Task: estimate the first-order quasi-harmonic phonons in HSE06 (with r2SCAN's k-mesh correction) result for calcite-type InBO3.
Answer: highest thermal expansion in any direction at 300 K by HSE06 12.2 10⁻⁶/K